Mn on the Ti site at the (011) twin boundary in C54 TiSi2 (one solute atom per 1.13 nm², Miller indices for the setting with short a, intermediate b and long c) was studied in RPBE (remark: not checked against measurements), where its Rice-Wang ΔW_sep per solute, most favorable free-surface site on either side of the fracture (< 0 embrittling) equals -0.69 eV.
N at the Σ5 symmetric tilt grain boundary on the (310) plane with [001] tilt axis in fcc Rh (Γ = 1/0.91 atoms/nm²) was studied in PBEsol (remark: only its sign in r2SCAN was checked against measurements), where its free-surface minus interface segregation energy per solute atom (Rice-Wang, negative = embrittling), with the solute at its as-cleaved surface site equals -1.11 eV.
Within PBEsol, manganese at the [1-10] tilt Σ11 (332) symmetric coincidence-site-lattice grain boundary in FCC Cu (Γ = 1/1.20 atoms/nm²) (remark: only its sign in r2SCAN was checked against measurements) is found to have a Rice-Wang ΔW_sep per solute, most favorable free-surface site on either side of the fracture (< 0 embrittling) of 0.18 eV.
Within PBEsol, interstitial B at the coincidence interface of C54 TiSi2(001) with Si-terminated 3C-SiC(111) (area per solute 0.59 nm², commensurate at 3:7 surface cells, twist angle of 10.7°, in-plane strains of 1.6% and 1% in SiC, lattice axes labelled a < b < c) (remark: the same calculation in r2SCAN missed its lab check; an idealized interface, with no sites tried inside the SiC; a lower, rearranged form isn't counted) is found to have a Rice-Wang embrittlement energy per solute atom, signed negative for embrittlers and positive for cohesion enhancers, solute ending up on the TiSi2 fracture surface of -0.20 eV.
S substituting for Si at the coincidence interface of tetragonal WSi2(110) with Si-terminated 3C-SiC(111) (area per solute 0.71 nm², supercell with 4:9 surface cells, rotation angle 0.2°, in-plane strains in SiC of -1.7% and -2.5%) was studied in PBEsol (remark: the same calculation in r2SCAN missed its lab check; an idealized interface, with no sites tried inside the SiC), where its Rice-Wang embrittlement energy per solute atom, signed negative for embrittlers and positive for cohesion enhancers, solute ending up on the WSi2 fracture surface equals -0.04 eV.
Within r2SCAN, O at the Cu(111)/TiN(111) coincidence interface with Ti-terminated TiN (area per solute 0.66 nm², supercell with 4:3 surface cells, rotation angle 30°, in-plane strains in TiN of -2.4% and -2.4%) (remark: this method missed its lab check; an idealized interface, with no sites tried inside the TiN; the conductor would break within itself first) is found to have a Δ(2γ_int) per solute atom in the Rice-Wang model, solute on the Cu fracture surface (negative = embrittling) of 1.20 eV and a change in work of separation per unit area (solute on the Cu fracture surface) of 0.29 J/m2.
Mg at the Σ5 symmetric tilt grain boundary on the (210) plane with [001] tilt axis in fcc Ir (Γ = 1/0.83 atoms/nm²) was studied in PBEsol (remark: only its sign in r2SCAN was checked against measurements; the fracture surfaces are metastable), where its Rice-Wang ΔW_sep per solute, most favorable free-surface site on either side of the fracture (< 0 embrittling) equals -1.38 eV.
Within r2SCAN, S substituting for Cu at the coincidence interface of Al-terminated θ-CuAl2(001) with Ti(0001) (one solute atom per 1.08 nm², matched at 3:15 surface cells, rotated by 15°, Ti strained by 0.1% and -3.6%) (remark: this method missed its lab check; an idealized interface, with no sites tried inside the Ti; the partner has distorted; the host has moments that may be an artifact; the interface was relaxed in a higher electronic state; the conductor would break within itself first) is found to have a Rice-Wang embrittlement energy per solute atom, signed negative for embrittlers and positive for cohesion enhancers, solute ending up on the CuAl2 fracture surface of -0.06 eV and an areal change in work of separation caused by the solute (negative if embrittling), solute on the CuAl2 fracture surface of -0.01 J/m2.